Computed values

Q: What does r2SCAN give for trigonal In2HfZrSi2 (P-3m1, #164)?
A: The density of electronic states g(E) within roughly 0.2 eV on either side of the Fermi level is 0.674 states/eV per atom.

Task: estimate the PBEsol result for rhombohedral PdCo3GeSi3 (R3, #146) ((0001)-plane biaxial strain: +2%, cell clamped out of plane).
Answer: density of electronic states g(E) within roughly 0.2 eV on either side of the Fermi level 0.449 states/eV per atom

Task: estimate the LDA result for hexagonal Zr3C2 (P63/mmc, #194).
Answer: density of electronic states g(E) within roughly 0.2 eV on either side of the Fermi level 0.266 states/eV per atom

Task: estimate the r2SCAN+D3(BJ) result for tetragonal Sn2CS2 (I4/mmm, #139).
Answer: density of electronic states g(E) within roughly 0.2 eV on either side of the Fermi level 0.260 states/eV per atom

Q: What does WC give for HfVN2 (R-3m)?
A: The density of electronic states g(E) within roughly 0.2 eV on either side of the Fermi level is 0.478 states/eV per atom and the ⟨vF⟩ is 4.334 10⁵ m/s.

Q: What does WC give for cubic LaO2 (Fm-3m, #225) (at p = 4 GPa)?
A: The density of electronic states g(E) within roughly 0.2 eV on either side of the Fermi level is 1.697 states/eV per atom and the ⟨vF⟩ is 1.832 10⁵ m/s.

Q: What does revTPSS give for orthorhombic NbMoN2 (Pmm2, #25) (biaxial ε∥ = -3.6%, (001) plane)?
A: The density of electronic states g(E) within roughly 0.2 eV on either side of the Fermi level is 0.369 states/eV per atom, the total energy per atom referenced to zero strain is 69.98 meV per atom and the average in-plane stress (tensile positive) is -31.02 GPa.

Q: What does PBE+D3(BJ) give for Hf2CO2 (I4/mmm) (remark: doubtful)?
A: The density of electronic states g(E) within roughly 0.2 eV on either side of the Fermi level is 0.051 states/eV per atom.

Task: estimate the AM05 result for tetragonal MoAg (P4/mmm, #123) (biaxial ε∥ = +1.2%, (001) plane).
Answer: density of electronic states g(E) within roughly 0.2 eV on either side of the Fermi level 0.716 states/eV per atom, ⟨vF⟩ 5.867 10⁵ m/s and average in-plane stress (tensile positive) 4.315 GPa

Task: estimate the PBEsol result for rhombohedral Ti2CN (R-3m, #166) (uniaxial [0001] strain of -1.6%).
Answer: density of electronic states g(E) within roughly 0.2 eV on either side of the Fermi level 0.328 states/eV per atom, total energy per atom referenced to zero strain 3.572 meV per atom and tension-positive uniaxial stress -7.310 GPa

Task: estimate the optB88-vdW result for B1 hafnium nitride (biaxial ε∥ = +2.4%, (001) plane).
Answer: density of electronic states g(E) within roughly 0.2 eV on either side of the Fermi level 0.310 states/eV per atom, ⟨vF⟩ 10.62 10⁵ m/s, total energy per atom referenced to zero strain 25.33 meV per atom and average in-plane stress (tensile positive) 13.77 GPa

Task: estimate the PBE result for monoclinic MnFeAlSb (P21, #4) (uniaxial [001] strain of +1.5%).
Answer: density of electronic states g(E) within roughly 0.2 eV on either side of the Fermi level 0.782 states/eV per atom, spin polarization P close to the Fermi level -51.93 %, maximum local spin moment 2.436 Bohr magnetons, total energy per atom referenced to zero strain 1.465 meV per atom and tension-positive uniaxial stress 2.166 GPa

Q: What does MS2 give for trigonal copper aluminum oxide (P3m1, #156) (remark: doubtful)?
A: The density of electronic states g(E) within roughly 0.2 eV on either side of the Fermi level is 0.247 states/eV per atom.

Task: estimate the r2SCAN+rVV10 result for HfMoS4 (P-6m2) (remark: doubtful).
Answer: density of electronic states g(E) within roughly 0.2 eV on either side of the Fermi level 0.124 states/eV per atom

Task: estimate the PBEsol result for orthorhombic HfTiGe2Si2 (F222, #22) ((001)-plane biaxial strain: +2.4%, cell clamped out of plane).
Answer: density of electronic states g(E) within roughly 0.2 eV on either side of the Fermi level 0.355 states/eV per atom, total energy per atom referenced to zero strain 15.94 meV per atom and average in-plane stress (tensile positive) 6.365 GPa

Task: estimate the LDA result for orthorhombic Ni2GaAs (Pmn21, #31).
Answer: density of electronic states g(E) within roughly 0.2 eV on either side of the Fermi level 0.400 states/eV per atom

Q: What does PBE give for rhombohedral ZrNbCN (R3m, #160)?
A: The density of electronic states g(E) within roughly 0.2 eV on either side of the Fermi level is 0.326 states/eV per atom and the ⟨vF⟩ is 6.785 10⁵ m/s.

Task: estimate the LDA result for tetragonal titanium aluminide (P4/nmm, #129) (uniaxial ε_[110] = +3%, ε⊥ = 0).
Answer: density of electronic states g(E) within roughly 0.2 eV on either side of the Fermi level 0.980 states/eV per atom

Task: estimate the PBEsol result for monoclinic TaNbMoSi6 (P2, #3) (uniaxial [001] strain of -1%).
Answer: density of electronic states g(E) within roughly 0.2 eV on either side of the Fermi level 0.337 states/eV per atom, total energy per atom referenced to zero strain 1.628 meV per atom and tension-positive uniaxial stress -3.543 GPa

Task: estimate the SCAN result for tetragonal LaIrP (I41md, #109) (biaxial ε∥ = -2.25%, (110) plane).
Answer: density of electronic states g(E) within roughly 0.2 eV on either side of the Fermi level 0.671 states/eV per atom

Q: What does WC give for Ti2TaAlRu4 (P4/mmm)?
A: The density of electronic states g(E) within roughly 0.2 eV on either side of the Fermi level is 0.189 states/eV per atom.

Task: estimate the r2SCAN result for NbSi2C3 (I-4m2) (-3% uniaxial strain along [001], other dimensions held).
Answer: density of electronic states g(E) within roughly 0.2 eV on either side of the Fermi level 0.406 states/eV per atom, total energy per atom referenced to zero strain 10.83 meV per atom and tension-positive uniaxial stress -9.780 GPa

Task: estimate the PBE+D3(BJ)+SOC result for tetragonal Li4Na2HgPb (P4/mmm, #123) (biaxial ε∥ = -0.8%, (001) plane).
Answer: density of electronic states g(E) within roughly 0.2 eV on either side of the Fermi level 0.411 states/eV per atom

Task: estimate the r2SCAN result for hcp ruthenium (P63/mmc, #194).
Answer: density of electronic states g(E) within roughly 0.2 eV on either side of the Fermi level 0.758 states/eV per atom

Task: estimate the PBEsol result for Nb2MoSi6 (C222) (-1.5% biaxial strain in the (001) plane).
Answer: density of electronic states g(E) within roughly 0.2 eV on either side of the Fermi level 0.372 states/eV per atom, total energy per atom referenced to zero strain 8.809 meV per atom and average in-plane stress (tensile positive) -6.594 GPa

Task: estimate the LDA result for delta2-molybdenum mononitride.
Answer: density of electronic states g(E) within roughly 0.2 eV on either side of the Fermi level 0.481 states/eV per atom and ⟨vF⟩ 6.802 10⁵ m/s

Task: estimate the LDA result for RuCoPdSi6 (I4mm) (+3.6% biaxial strain in the (110) plane).
Answer: density of electronic states g(E) within roughly 0.2 eV on either side of the Fermi level 0.423 states/eV per atom

Task: estimate the PBEsol result for L21 Ni2MnGa (uniaxial [111] strain of +0.75%).
Answer: density of electronic states g(E) within roughly 0.2 eV on either side of the Fermi level 0.674 states/eV per atom, ⟨vF⟩ 4.254 10⁵ m/s, spin polarization P close to the Fermi level -32.34 %, maximum local spin moment 3.305 Bohr magnetons, total energy per atom referenced to zero strain 0.588 meV per atom and tension-positive uniaxial stress 2.194 GPa
Experiment gives unstrained Ni2MnGa (L2_1, Fm-3m) an ordered moment of 2.74 μB (for Mn, extrapolated to 0 K by fit, polarised neutron scattering).

Q: What does LDA give for orthorhombic CuGaAl (Pmmm, #47)?
A: The density of electronic states g(E) within roughly 0.2 eV on either side of the Fermi level is 0.332 states/eV per atom and the ⟨vF⟩ is 10.32 10⁵ m/s.

Task: estimate the PBE+D3(BJ) result for SbTaAs2I2 (P-6m2).
Answer: density of electronic states g(E) within roughly 0.2 eV on either side of the Fermi level 0.747 states/eV per atom

Task: estimate the r2SCAN result for orthorhombic Zr2CSi (Pmmn, #59) (at p = 4.5 GPa).
Answer: density of electronic states g(E) within roughly 0.2 eV on either side of the Fermi level 0.223 states/eV per atom

Task: estimate the LDA (VWN) result for tetragonal Al2AsN (P4/mmm, #123) (uniaxial [100] strain of -3%).
Answer: density of electronic states g(E) within roughly 0.2 eV on either side of the Fermi level 0.146 states/eV per atom